First-principles data

Formula	Space group	System	Functional	Remark	Result
orthorhombic GeSe	-	-	r2SCAN+SOC	The undoped crystal's own electrons and holes change the coefficient by 10 μV/K or more up to 10¹⁸ per cm³ at 900 K, and the second set's often at heavier doping and lower temperature too. Those values hang on the gap, and on giving electrons and holes the same relaxation time. r2SCAN usually makes a gap too narrow. HSE06 gives these bands a gap of 1.34 eV	intrinsic σ/τ along the a axis at 600 K 0.00091 ×10¹⁸ per Ω m s; intrinsic σ/τ along the a axis at 900 K 0.047 ×10¹⁸ per Ω m s; b-axis electrical conductivity per relaxation time σ/τ of the undoped material at 600 K 0.00019 ×10¹⁸ per Ω m s; b-axis electrical conductivity per relaxation time σ/τ of the undoped material at 900 K 0.013 ×10¹⁸ per Ω m s; intrinsic σ/τ along c at 600 K 0.00024 ×10¹⁸ per Ω m s; intrinsic σ/τ along c at 900 K 0.017 ×10¹⁸ per Ω m s
ZnAlSbTe	R3m	at 600 K	r2SCAN+rVV10	-	frequency ω at which the normalized cumulative κL reaches 50% 41 cm⁻¹; frequency ω at which the normalized cumulative κL reaches 90% 84 cm⁻¹
Y2Zn17	R-3m	-	r2SCAN meta-GGA	-	electron-phonon resistivity at 300 K 17 μΩ cm
KGd2CuS4	Cmcm	-	r2SCAN meta-GGA	-	atomic volume 23 Å^3/atom
ordered Rb0.5K0.5TlO	Cm	T/K = 300	r2SCAN meta-GGA	-	ω at 50% κph accumulation (100 nm grains) 36 cm⁻¹; ω at 90% κph accumulation (100 nm grains) 103 cm⁻¹
Mg3CoCl8	R-3m	-	r2SCAN+U+rVV10	-	phonon cutoff frequency 380 cm⁻¹; maximum longitudinal phonon frequency at the Gamma point 377 cm⁻¹; ⟨ωph⟩ 199 cm⁻¹; first-moment Debye temperature 383 K; maximum phonon gap 0 cm⁻¹; vibrational zero-point energy 37.1 meV atom⁻¹
NaPr2RuO6	P21/c	-	r2SCAN meta-GGA	4f levels left out	energy above hull (E_hull) 0.0 meV atom⁻¹; crystallographic density Dx 6.36 g cm⁻³; total magnetic moment without the 4f contribution 0.00 μB per formula unit
MgZnCoF6	P-31c	-	r2SCAN+U	-	1D u_rms(Mg) at 0 K 0.050 angstrom; 1D u_rms(Zn) at 0 K 0.042 angstrom; 1D u_rms(Co) at 0 K 0.042 angstrom; 1D u_rms(F) at 0 K 0.060 angstrom
SnP2O6F2	P-3	-	r2SCAN+rVV10	-	percentage lattice strain Δa/a at 1% volume dilatation 0.18; percent change in lattice parameter c per 1% change in volume 0.63
AlCr3VS8	R3m	at 300 K	r2SCAN meta-GGA	-	median phonon MFP for thermal transport 87 nm; median vg (heat carriers) 3.3 km s⁻¹; median lifetime of heat-carrying phonons 22 ps
Ge2Sb2Se5	P-3m1	electrons	HSE06+SOC	-	thermopower at 900 K for a doping level of 1e+18 cm⁻³ -26 μV K⁻¹; thermopower at 900 K for a doping level of 1e+19 cm⁻³ -30 μV K⁻¹; thermopower at 900 K for a doping level of 1e+20 cm⁻³ -63 μV K⁻¹; thermopower at 900 K for a doping level of 1e+21 cm⁻³ -76 μV K⁻¹
Ag2Nb4O11	Cc	-	r2SCAN meta-GGA	-	mean on-site interatomic force constant (IFC) for Ag 32 N/m; mean on-site interatomic force constant (IFC) for Nb 439 N/m; mean on-site interatomic force constant (IFC) for O 211 N/m